Calculated properties

| formula | space group | system | theory | result |
|---|---|---|---|---|
| HfZr₅N₆ | C2/m | [001] axis strained uniaxially by +0.5% | GGA-PBE | length of lattice vector a 5.599 angstrom; cell length b 9.707 angstrom; lattice parameter c 5.633 angstrom; crystallographic density Dx 8.270 g/cm³; average nearest-neighbour interatomic distance 2.276 angstrom; shortest center-to-vertex distance in the N coordination polyhedron 2.264 angstrom |
| Al3BN4 | Cmc21 | - | GGA-PBE | frequency of the lowest Γ-point optical mode (negative values denote imaginary frequencies) 228.2 cm⁻¹; average ε∞ 4.781; direction-averaged n(0) 2.187 |